Simulation summary

formula  case  theory  remark  E_coads of both molecules before reaction (negative if bound) [eV]
amorphous SiO2 (4.1 OH/nm²)  etch step (*O)SiF3 + HCl(g) + H2O(g) → *OH + H2O(g) + SiClF3(g) (HCl breaking the last Si-O back bond, with H2O as the proton's relay; once the site has reacted with 2 HF), at a site where one Si atom starts bonded to F at 1.56, F at 1.57, F at 1.57, O at 1.60 Å, 1.45 nm² cell  ωB97M-V//r2SCAN+rVV10 with a CCSD(T) cluster correction  not checked against measurements; a proton is already shared or passed in the adsorbed state; one patch of a glass that a learned potential made; one site of one small amorphous model; the surface is metastable, as it has a lower form  -0.80